DFT results

[r²SCAN] niobium pentoxide (Nb₂O₅) in No. 55, uniaxial [010] strain of +1%, laterally clamped: calculated band gap = 3.0 eV; vs lab value: unstrained Nb2O5 (phase not stated): band gap 3.4 eV (approximate)
[optB86b-vdW] tin tungsten chromium sulfide (Sn₂WCrS₈), atomically thin sheet: calculated band gap = 0.0 eV